DFT (r2SCAN) predicts that U2Co2Al [P4/mbm] has an avg. Bader charge (U) of 0.97 e, an avg. Bader charge (Co) of -1.24 e and an avg. Bader charge (Al) of 0.53 e.

DFT (r2SCAN) gives Nb3 Ta2 W2 [C2/m, monoclinic] a ħω_p of 6.23 eV, a √⟨v_F²⟩ of 5.09 ×10⁵ m/s, a ρλ of 7.01 ×10⁻¹⁶ Ω m², a lowest Drude plasma frequency of 5.97 eV, a ħω_p (max) of 6.61 eV and a product of resistivity and electron mean free path along the most favourable axis of 6.33 ×10⁻¹⁶ Ω m².

r²SCAN shifted to the HSE06 gap gives Au2 F7 K1 [C2/c, monoclinic] a refractive index at 589 nm at 7° to the c axis of 1.52, a n<sub>b</sub>(589 nm) of 1.68 and a n (λ = 589 nm, E nearly ⊥ bc) of 1.75.

DFT (r2SCAN) gives Ca5 Cu2 [C2/c, monoclinic] a ΔH<sub>f</sub> of 0.0 eV atom⁻¹.

DFT (r2SCAN) predicts that Se2 Te2 Ti3 [C2/m, monoclinic] has an average volume per atom of 23 Å³/atom.

r²SCAN+rVV10 gives Ag3 Cs1 Nd2 Te5 [Cmcm, orthorhombic] an elastic stiffness constant C<sub>11</sub> of 71.7 GPa, an elastic stiffness constant C<sub>12</sub> of 32.1 GPa, an elastic stiffness constant C<sub>13</sub> of 16.2 GPa, an elastic stiffness constant C<sub>22</sub> of 52.2 GPa, an elastic stiffness constant C<sub>23</sub> of 20.6 GPa and an elastic stiffness constant C<sub>33</sub> of 69.4 GPa.

DFT (r2SCAN) predicts that Mg2Zn2Ga7 [C2/m] has an avg. Bader charge (Mg) of 1.53 e, an avg. Bader charge (Zn) of -0.72 e and an avg. Bader charge (Ga) of -0.23 e.

r²SCAN+rVV10 gives Bi2 O1 Se2 [P4/nmm, tetragonal] a number of electrons in occupied 4p states per Se atom of 4.6 and a normalized first moment of the occupied Se 4p projected density of states about the VBM of -2.08 eV.

r²SCAN+U gives Co1 Fe1 O5 Y1 [P2<sub>1</sub>/c, monoclinic] a distance to the convex hull of 8 meV/atom and a crystal density of 5.41 g cm⁻³.

DFT (r2SCAN) gives Hf1 Ir5 Sc4 [P4/mmm, tetragonal] a bandwidth of hyperbolic dispersion of 0.00 eV and a mean imaginary dielectric constant ε₂ due to interband transitions at wavelengths of 800 to 2500 nm of 37.

DFT (r2SCAN) gives Mn1 Nb3 [Fm-3m, cubic] an ε<sub>1</sub> at 633 nm of -12 and an ε″(633 nm) of 37.

DFT (r2SCAN) gives Hf3 In1 [Pm-3m, cubic] an interband ε<sub>2</sub> at 3 eV of 13 and an interband ε<sub>2</sub> at 5 eV of 7.7.